First-principles data

Sn<sub>4</sub>TeS<sub>7</sub>, freestanding sheet by PBEsol (remark: doubtful) -> electron affinity 5.5 eV
CaSn2Te3, (001) film, about 13 Å thick ({110} on the underlying cubic axes) by optB88-vdW -> electron affinity 4.7 eV
Sn<sub>2</sub>SrTe<sub>3</sub>(010) surface (C2/m), d<sub>slab</sub> = 13.7 Å by N12 -> electron affinity 4.4 eV
Cs2MnCl6 (Fm-3m), (110) surface, 7.2 Å film by WC -> electron affinity 4.9 eV